Computed values

(101) surface of α-cristobalite SiO2 with 4.9 Q³ silanols/nm², band of the O-H stretch of hydrogen-bonded OH bonded to Al and Si (one mode per cell) at the reacting site after the step O-SiMe3* + AlMe3 → O-AlMe2* + SiMe4 (earlier: SiMe3(NMe2) binds at O-H and loses NMe2 as HNMe2), in-plane cell area of 1.6 nm²
functional: r2SCAN+rVV10
remark: such values missed their lab check in r2SCAN+rVV10; the product may have lower forms
harmonic frequency ω: 3532 1/cm
vibrational wavenumber in the harmonic approximation with hydrogen exchanged for deuterium: 2572 1/cm

amorphous InGaZnO4 surface carrying 6.9 × 10¹⁴ OH/cm², band of the Mo-O stretch of O bonded to Ga and Mo (mixed with the Ga-O stretch of O bonded to Ga and Mo; bend of OH bonded to two Zn; one mode per cell) at the reacting site before the step O-MoO2Cl* + H2O → O-MoO2(OH)* + HCl (earlier: MoO2Cl2 binds at O-H and loses Cl as HCl), in-plane cell area of 1.2 nm²
functional: GGA-PBEsol
remark: such values missed their lab check in r2SCAN+rVV10; one small patch, and a learned potential made the glass
harmonic frequency ω: 824 1/cm

wurtzite gallium(III) nitride, boron–scandium complex (B_Ga–Sc_Ga), charge +1, Cs symmetry, local vibrational mode: the 2nd highest of 8
functional: HSE06 at r2SCAN's lattice
harmonic frequency ω: 964 1/cm

hydroxylated monoclinic HfO2(-111), with 2.3 terminal OH and 2.3 bridging OH per nm², band of the skeletal bend at Mo bonded to Cl and four O (mixed with the skeletal bend at Hf bonded to seven O; one mode per cell) at the reacting site after the step O-H* + MoO2Cl2 → O-MoO2Cl* + HCl, 1.3 nm² cell
functional: rev-vdW-DF2
remark: such values missed their lab check in r2SCAN+rVV10; the product may have lower forms; less sure, as it couples to atoms that were held
harmonic frequency ω: 294 1/cm

Si(100)-(2×1), with one NH2 and one H on each dimer, and every NH2 on the same side of the row, band of the umbrella of CH3 bonded to N (3 modes per cell) at the reacting site after the step N-H* + Hf(NEtMe)4 → N-Hf(NEtMe)3* + HNEtMe, 1.2 nm² cell
functional: GGA-PBEsol
remark: the product may have lower forms
intensity-weighted band center in the harmonic approximation: 1370 1/cm

rock-salt magnesia, aluminum–boron complex (Al_Mg–B_Mg), charge +1, Cs symmetry, local vibrational mode: the 2nd highest of 3
functional: r²SCAN
remark: its lab check passed, but had no case like this
harmonic frequency ω: 767 1/cm
harmonic LVM frequency for ¹⁰B instead of ¹¹B at the defect B site: 789 1/cm

AlN(10-10) with all Al on-top sites singly occupied by NH2 and all N on-top sites by H, band of the rock of CH3 bonded to N (mixed with the rock of CH3 bonded to C; the higher in wavenumber of 2 such; 3 modes per cell) at the reacting site after the step N-H* + Hf(NEtMe)4 → N-Hf(NEtMe)3* + HNEtMe, in-plane cell area of 0.9 nm²
functional: GGA-PBEsol
remark: the product may have lower forms
intensity-weighted band center in the harmonic approximation: 1197 1/cm

otherwise H-saturated Ge(110) surface, gain peak (mostly the antisymmetric B-H stretch of BH2 bonded to Ge) in the infrared difference spectrum (after less before, reacting groups only, field normal to the surface, 20 cm-1 line width) of the step BH3(g) → BH2* + H* (at two bonded surface atoms (bare Ge and bare Ge)), in-plane cell area of 1.4 nm²
functional: r2SCAN+rVV10
remark: the product may have lower forms
harmonic frequency ω: 2677 1/cm

HfZrO4 (hafnium zirconate) in Pc, nitrogen–yttrium complex (N_O–Y_Hf), polar orthorhombic phase, Hf and Zr in alternate (001) planes, charge 0, at a 3-fold site of O, C1 symmetry, local vibrational mode: the only one, an asymmetric O-N-Zr stretch
functional: PBEsol at r2SCAN's lattice
remark: its lab check passed, but had no case like this; may lie within the host's longitudinal optical band
harmonic frequency ω: 837 1/cm

Si0.5Ge0.5(100) dimer row with OH on Si and H on Ge in every dimer, alternating side to side, band of the symmetric N-C stretch of CH3 bonded to N (3 modes per cell) at the reacting site after the step O-H* + Hf(NMe2)4 → O-Hf(NMe2)3* + HNMe2, in-plane cell area of 1.2 nm²
functional: r2SCAN+rVV10
remark: one random arrangement of the alloy; the product may have lower forms
intensity-weighted band center in the harmonic approximation: 962 1/cm
vibrational wavenumber in the harmonic approximation with hydrogen exchanged for deuterium: 835 1/cm

Ir(111) with no preadsorbed species, band of the rock of CH3 bonded to Si (the 3rd highest in wavenumber of 3 such; one mode per cell) at the reacting site before the step Cl* + SiMe3* → SiMe3Cl (earlier: SiMe3Cl dissociates at its bond to Cl), in-plane cell area of 1.0 nm²
functional: r2SCAN+rVV10
remark: such values missed their lab check in r2SCAN+rVV10
harmonic frequency ω: 658 1/cm
vibrational wavenumber in the harmonic approximation with hydrogen exchanged for deuterium: 494 1/cm

cubic indium(III) phosphide in F-43m, beryllium–selenium complex (Be_In–Se_P), charge 0, C3v symmetry, local vibrational mode: the 2nd highest of 4
functional: RPBE at r2SCAN's lattice
remark: may lie within the host's longitudinal optical band
harmonic frequency calculated in the 64-atom host supercell with one k-point: 381 1/cm